LDA gives hexagonal RbPbBi in P63mc, #186 a G_Hill of 11.85 GPa, a VRH-averaged elastic modulus E of 30.57 GPa, an elastic stiffness constant C11 of 40.47 GPa, an elastic stiffness constant C12 of 20.51 GPa and an elastic stiffness constant C13 of 16.86 GPa.
HSE06 gives monoclinic Rb2CaSn2Se4 in C2/m, #12 (remark: doubtful) a mh* (harmonic average over directions) of 0.546 m_e.